oxygen vacancy near the GeO2/Ge(111) interface, site in the amorphous GeO2 film, 3.0 Å off interface 1, CN = 2 (Ge) | HISS (remark: one site in one model; one charge is only metastable; not converged with the cell's size; the same calculation in HSE06 missed its lab check) | transition level above valence band of Ge (+2/0) -0.81 eV
interstitial H near the interface of SiO2 on Ge(001), 1.0 Å into the amorphous SiO2 from interface 2, bonded to 1 O at charge +1, bonded to 1 O at charge -1 | HISS (remark: one site in one model; includes a wider rearrangement of the stack; the H stays a proton, with its electrons on the stack's own atoms; the same calculation in HSE06 missed its lab check) | transition level above valence band of Ge (0/-1) 0.82 eV
V_O + F near the Al2O3/Ge(001) interface, 0.4 Å inside the amorphous Al2O3 layer from interface 1, the top (001) Ge face | TASK (remark: one site in one model; one charge is only metastable; includes a wider rearrangement of the stack; its depth differs with its charge; the same calculation in HSE06 missed its lab check) | transition level above valence band of Ge (-1/-2) 1.18 eV | transition level above valence band of Ge (-1/-3) 0.96 eV
Ge DB (three Ge back bonds) with the DB atom replaced by B near the HfO2/Ge(001) interface, at a depth of 0.6 Å in Ge, measured from interface 2 between its lower (001) face and HfO2 | HISS (remark: one site in one model; one charge is only metastable; the same calculation in HSE06 missed its lab check) | transition level above valence band of Ge (-1/-2) 1.59 eV